the gas-phase ligand exchange SiHBr3 + BH3 → SiH2Br2 + BH2Br by ωB97X-D3(BJ) -> length of the newly formed Si–H bond in the first product 1.47 Å, MBO(Si–H) for the new bond in the first product 0.95, Hirshfeld charge of Si in the first product 0.30 e, newly formed B–Br bond distance in product 2 1.89 Å, Mayer bond index for the B-Br bond formed in the second product 1.34, Hirshfeld atomic charge of B in the second reaction product 0.15 e